formula; symmetry; system; functional; remark; result
monoclinic C1 La2 O5; C2/c, #15; free carriers (electrons); r²SCAN + spin-orbit coupling; -; "Seebeck coefficient at 900 K (doping 1e+18 per cm³) -731 μV/K; Seebeck coefficient at 900 K (doping 1e+19 per cm³) -533 μV/K; Seebeck coefficient at 900 K (doping 1e+20 per cm³) -335 μV/K; Seebeck coefficient at 900 K (doping 1e+21 per cm³) -141 μV/K"
Lu3AlO6; R-3; electrons; r²SCAN + spin-orbit coupling; -; "Seebeck coefficient at 900 K (doping 1e+18 per cm³) -524 μV/K; Seebeck coefficient at 900 K (doping 1e+19 per cm³) -328 μV/K; Seebeck coefficient at 900 K (doping 1e+20 per cm³) -153 μV/K; Seebeck coefficient at 900 K (doping 1e+21 per cm³) -86 μV/K"
O3-NaRhO2; R-3m, #166; free holes; HSE06 + spin-orbit coupling; -; "Seebeck coefficient at 900 K (doping 1e+18 per cm³) 884 μV/K; Seebeck coefficient at 900 K (doping 1e+19 per cm³) 686 μV/K; Seebeck coefficient at 900 K (doping 1e+20 per cm³) 488 μV/K; Seebeck coefficient at 900 K (doping 1e+21 per cm³) 290 μV/K"
monoclinic Ag3 As1 Ca2 O6; C2/m, #12; free carriers (electrons); HSE06 + spin-orbit coupling; -; "Seebeck coefficient at 900 K (doping 1e+18 per cm³) -557 μV/K; Seebeck coefficient at 900 K (doping 1e+19 per cm³) -360 μV/K; Seebeck coefficient at 900 K (doping 1e+20 per cm³) -176 μV/K"
monoclinic As1 Ga1 O6 Zn2; C2/c, #15; free holes; r²SCAN + spin-orbit coupling; -; "Seebeck coefficient at 900 K (doping 1e+18 per cm³) 886 μV/K; Seebeck coefficient at 900 K (doping 1e+19 per cm³) 688 μV/K; Seebeck coefficient at 900 K (doping 1e+20 per cm³) 489 μV/K; Seebeck coefficient at 900 K (doping 1e+21 per cm³) 292 μV/K"
cubic I6 Pt1 Rb2; Fm-3m, #225; free holes; r²SCAN + spin-orbit coupling; The undoped crystal's own electrons and holes change the coefficient by 10 μV/K or more up to 10¹⁹ per cm³ at 600 K and up to 10²⁰ at 900 K, and the second set's often at heavier doping and lower temperature too. Those values, of which some even have their sign reversed, hang on the gap, and on giving electrons and holes the same relaxation time. r2SCAN usually makes a gap too narrow. HSE06 gives these bands a gap of 0.91 eV; "Seebeck coefficient at 900 K (doping 1e+18 per cm³) -159 μV/K; Seebeck coefficient at 900 K (doping 1e+19 per cm³) -81 μV/K; Seebeck coefficient at 900 K (doping 1e+20 per cm³) 279 μV/K; Seebeck coefficient at 900 K (doping 1e+21 per cm³) 161 μV/K"
Th3P4-type Th3Sb4; -; free carriers (electrons); HSE06 + spin-orbit coupling; -; "Seebeck coefficient at 900 K (doping 1e+18 per cm³) 12 μV/K; Seebeck coefficient at 900 K (doping 1e+19 per cm³) -1 μV/K; Seebeck coefficient at 900 K (doping 1e+20 per cm³) -91 μV/K; Seebeck coefficient at 900 K (doping 1e+21 per cm³) -93 μV/K"
alpha-PbO2-type MgF2; -; free holes; HSE06 + spin-orbit coupling; The holes are so heavy that they may hop rather than move in bands, which the calculation assumes; "Seebeck coefficient at 900 K (doping 1e+18 per cm³) 946 μV/K; Seebeck coefficient at 900 K (doping 1e+19 per cm³) 748 μV/K; Seebeck coefficient at 900 K (doping 1e+20 per cm³) 550 μV/K; Seebeck coefficient at 900 K (doping 1e+21 per cm³) 353 μV/K"
tetragonal ordered CuGa0.5Al0.5Se2; I-4, #82; free carriers (electrons); r²SCAN + spin-orbit coupling; -; "Seebeck coefficient at 900 K (doping 1e+18 per cm³) -387 μV/K; Seebeck coefficient at 900 K (doping 1e+19 per cm³) -206 μV/K; Seebeck coefficient at 900 K (doping 1e+20 per cm³) -100 μV/K"
orthorhombic Ca3 In1 P3; Pnma, #62; free holes; HSE06 + spin-orbit coupling; -; "Seebeck coefficient at 900 K (doping 1e+18 per cm³) 633 μV/K; Seebeck coefficient at 900 K (doping 1e+19 per cm³) 435 μV/K; Seebeck coefficient at 900 K (doping 1e+20 per cm³) 244 μV/K; Seebeck coefficient at 900 K (doping 1e+21 per cm³) 95 μV/K"
tetragonal ordered Mg0.5Hg0.25Cd0.25Se; I-42m, #121; free carriers (electrons); HSE06 + spin-orbit coupling; -; "Seebeck coefficient at 900 K (doping 1e+18 per cm³) -404 μV/K; Seebeck coefficient at 900 K (doping 1e+19 per cm³) -214 μV/K; Seebeck coefficient at 900 K (doping 1e+20 per cm³) -75 μV/K"
monoclinic Ge1 Te6 Ti1; C2/m, #12; free carriers (electrons); r²SCAN + spin-orbit coupling; The undoped crystal's own electrons and holes change the coefficient by 10 μV/K or more up to 10¹⁹ per cm³ at 600 K and up to 10²⁰ at 900 K, and the second set's often at heavier doping and lower temperature too. Those values hang on the gap, and on giving electrons and holes the same relaxation time. r2SCAN usually makes a gap too narrow. HSE06 gives these bands a gap of 0.48 eV; "Seebeck coefficient at 900 K (doping 1e+18 per cm³) -17 μV/K; Seebeck coefficient at 900 K (doping 1e+19 per cm³) -66 μV/K; Seebeck coefficient at 900 K (doping 1e+20 per cm³) -217 μV/K; Seebeck coefficient at 900 K (doping 1e+21 per cm³) -80 μV/K"
trigonal O6 Sr1 Te1 Ti1; P312, #149; free carriers (electrons); r²SCAN + spin-orbit coupling; -; "Seebeck coefficient at 900 K (doping 1e+18 per cm³) -664 μV/K; Seebeck coefficient at 900 K (doping 1e+19 per cm³) -466 μV/K; Seebeck coefficient at 900 K (doping 1e+20 per cm³) -272 μV/K; Seebeck coefficient at 900 K (doping 1e+21 per cm³) -100 μV/K"
monoclinic ordered HgGeAs0.5P1.5; C2, #5; free carriers (electrons); r²SCAN + spin-orbit coupling; The undoped crystal's own electrons and holes change the coefficient by 10 μV/K or more up to 10¹⁸ per cm³ at 600 K and up to 10¹⁸ at 900 K, and the second set's often at heavier doping and lower temperature too. Those values hang on the gap, and on giving electrons and holes the same relaxation time. r2SCAN usually makes a gap too narrow. HSE06 gives these bands a gap of 0.49 eV; "Seebeck coefficient at 900 K (doping 1e+18 per cm³) -80 μV/K; Seebeck coefficient at 900 K (doping 1e+19 per cm³) -102 μV/K"
ScSnNbO6; P42nm; electrons; r²SCAN + spin-orbit coupling; -; "Seebeck coefficient at 900 K (doping 1e+18 per cm³) -687 μV/K; Seebeck coefficient at 900 K (doping 1e+19 per cm³) -489 μV/K; Seebeck coefficient at 900 K (doping 1e+20 per cm³) -294 μV/K; Seebeck coefficient at 900 K (doping 1e+21 per cm³) -124 μV/K"
ZrNb3O6; R-3; holes; HSE06 + spin-orbit coupling; -; "Seebeck coefficient at 900 K (doping 1e+18 per cm³) 740 μV/K; Seebeck coefficient at 900 K (doping 1e+19 per cm³) 542 μV/K; Seebeck coefficient at 900 K (doping 1e+20 per cm³) 344 μV/K; Seebeck coefficient at 900 K (doping 1e+21 per cm³) 148 μV/K"
Bi2OSe2; P4/nmm; electrons; HSE06 + spin-orbit coupling; -; "Seebeck coefficient at 900 K (doping 1e+18 per cm³) -124 μV/K; Seebeck coefficient at 900 K (doping 1e+19 per cm³) -259 μV/K; Seebeck coefficient at 900 K (doping 1e+20 per cm³) -160 μV/K; Seebeck coefficient at 900 K (doping 1e+21 per cm³) -70 μV/K"
monoclinic ordered MgTe0.5Se0.5; Cm, #8; free holes; HSE06 + spin-orbit coupling; -; "Seebeck coefficient at 900 K (doping 1e+18 per cm³) 697 μV/K; Seebeck coefficient at 900 K (doping 1e+19 per cm³) 498 μV/K; Seebeck coefficient at 900 K (doping 1e+20 per cm³) 300 μV/K; Seebeck coefficient at 900 K (doping 1e+21 per cm³) 110 μV/K"
Ga8SbAs7; F-43m; electrons; HSE06 + spin-orbit coupling; -; "Seebeck coefficient at 900 K (doping 1e+18 per cm³) -310 μV/K; Seebeck coefficient at 900 K (doping 1e+19 per cm³) -157 μV/K; Seebeck coefficient at 900 K (doping 1e+20 per cm³) -134 μV/K"
Ba4BiAsO; I4mm; electrons; HSE06 + spin-orbit coupling; -; "Seebeck coefficient at 900 K (doping 1e+18 per cm³) -388 μV/K; Seebeck coefficient at 900 K (doping 1e+19 per cm³) -306 μV/K; Seebeck coefficient at 900 K (doping 1e+20 per cm³) -142 μV/K"
TlLuS2; R-3m; holes; HSE06 + spin-orbit coupling; -; "Seebeck coefficient at 900 K (doping 1e+18 per cm³) 523 μV/K; Seebeck coefficient at 900 K (doping 1e+19 per cm³) 327 μV/K; Seebeck coefficient at 900 K (doping 1e+20 per cm³) 149 μV/K"
Sr2InF7; P21/c; holes; r²SCAN + spin-orbit coupling; The holes are so heavy that they may hop rather than move in bands, which the calculation assumes; "Seebeck coefficient at 900 K (doping 1e+18 per cm³) 912 μV/K; Seebeck coefficient at 900 K (doping 1e+19 per cm³) 714 μV/K; Seebeck coefficient at 900 K (doping 1e+20 per cm³) 516 μV/K; Seebeck coefficient at 900 K (doping 1e+21 per cm³) 318 μV/K"
monoclinic ordered ZnSnAs1.5P0.5; C2, #5; free holes; HSE06 + spin-orbit coupling; -; "Seebeck coefficient at 900 K (doping 1e+18 per cm³) 614 μV/K; Seebeck coefficient at 900 K (doping 1e+19 per cm³) 425 μV/K; Seebeck coefficient at 900 K (doping 1e+20 per cm³) 242 μV/K; Seebeck coefficient at 900 K (doping 1e+21 per cm³) 103 μV/K"
olivine-type Mg2SiS4; Pnma, #62; free holes; r²SCAN + spin-orbit coupling; -; "Seebeck coefficient at 900 K (doping 1e+18 per cm³) 706 μV/K; Seebeck coefficient at 900 K (doping 1e+19 per cm³) 508 μV/K; Seebeck coefficient at 900 K (doping 1e+20 per cm³) 315 μV/K; Seebeck coefficient at 900 K (doping 1e+21 per cm³) 157 μV/K"